Simulation summary

compound, symmetry, method, remark, magnetic moment [Bohr magnetons per atom]
AcNbO4, "Cmc2_1, No. 36", DFT-r2SCAN, -, 0.00
Y16Zr15SiO56, "R-3m, No. 166", DFT-r2SCAN, -, 0.00
Bi2MgTiO6, P21/c, r2SCAN+rVV10, -, 0.00
scheelite-type CsTcO4, -, DFT-r2SCAN, -, 0.00
BaMg2O3, "Immm, No. 71", r2SCAN+rVV10, -, 0.00
Co8Sn, "I4/mmm, No. 139", DFT-r2SCAN, -, 1.58
Pt5Sn2, "P4/mmm, No. 123", DFT-r2SCAN, -, 0.00
GaBF4, "I-42m, No. 121", r2SCAN+rVV10, -, 0.00
ScNi3Ga2, "P6_3/mmc, No. 194", DFT-r2SCAN, -, 0.00
Ti47WIn16, "Cm, No. 8", DFT-r2SCAN, -, 0.03
NdNi2Bi2, "P4/nmm, No. 129", DFT-r2SCAN, 4f moments left out, 0.00
SrIn2Bi2, "P6_3/mmc, No. 194", DFT-PBEsol, -, 0.00
AgPbBiTe3, "Imm2, No. 44", r2SCAN+rVV10, -, 0.00
PbHfO3, "R-3, No. 148", r2SCAN+rVV10, -, 0.00
Ba3Sr4O7, "Immm, No. 71", r2SCAN+rVV10, -, 0.00
Bi4GeTe7, "P-3m1, No. 164", r2SCAN+rVV10, -, 0.00
CuCSeO3F3, "R-3, No. 148", r2SCAN+rVV10, -, 0.00
AlSi28C3, "I-43m, No. 217", B3LYP, -, 0.00
ordered In1.5Ga0.5O3, "R-3, No. 148", DFT-HSE06, -, 0.00
Sc3TlB, Pm-3m, DFT-PBEsol, -, 0.00
ordered ZnTe0.2S0.8, "R3m, No. 160", r2SCAN+rVV10, -, 0.00
Zr6CoAs2, "P-62m, No. 189", DFT-r2SCAN, -, 0.00
Bi7MoSi8O28, "P1, No. 1", DFT-r2SCAN, the magnetic order is undecided, 0.07
BaNi2(AsO4)2, "R-3, No. 148", r2SCAN+U+rVV10, -, 0.00
Ti3Ir3Al2, P4/mmm, DFT-r2SCAN, the magnetic order is undecided, 0.07
TaPd2, "Immm, No. 71", DFT-r2SCAN, -, 0.00
InSnTe2, "R-3m, No. 166", DFT-r2SCAN, -, 0.00
MoBrCl3, "P-1, No. 2", r2SCAN+U+rVV10, -, 0.00
Al4GeSb2Te, I-42m, r2SCAN+rVV10, -, 0.00
Yb2Zn17, "R-3m, No. 166", DFT-r2SCAN, -, 0.00
AgIrTe4, P21/c, DFT-r2SCAN, -, 0.00
Ca3WO6, "P2_1/c, No. 14", r2SCAN+U, -, 0.00